Simulation summary

When SrMg2P2 (P-3m1, #164) is calculated with HSE06 hybrid DFT, the theoretical band gap is 2.11 eV.

We ran r2SCAN+rVV10 on Ta3Ga2 (P4/mbm) and found that its net magnetic moment is 0.00 μB per atom.

We ran r2SCAN+rVV10 on CsLiO (P21/c, #14) and found that its volume is 19.0 Å³ per atom.

We ran r2SCAN+rVV10 on Tl4SnS3 (I4cm) and found that its net magnetic moment is 0.00 μB per atom.